First-principles data

orthorhombic Sc₂BiLaO₆ (Pmc2₁), Sn incorporated on the Sc sublattice
functional: the study of a defect in HSE06 (with r2SCAN's lattice and size correction)
Sn's donor level below the conduction-band bottom, by HSE06: 1.03 eV
defect's acceptor level by HSE06, above the valence-band top: 3.45 eV
defect's deepest level by HSE06, from the nearer band edge: 1.03 eV

orthorhombic InLaN₂ (Pna2₁), Sn incorporated on the In sublattice
functional: a hydrogen-like model (on r2SCAN's band mass)
remark: a hydrogen-like estimate
Sn's donor level below the conduction-band bottom, by HSE06: 0.03 eV
defect's deepest level by HSE06, from the nearer band edge: 0.03 eV

monoclinic Sc₂BeGeS₆ (P2₁/c), Sn incorporated on the Sc sublattice
functional: the study of a defect in HSE06 (with r2SCAN's lattice and size correction)
Sn's donor level below the conduction-band bottom, by HSE06: 0.72 eV
defect's acceptor level by HSE06, above the valence-band top: 2.09 eV
defect's deepest level by HSE06, from the nearer band edge: 0.72 eV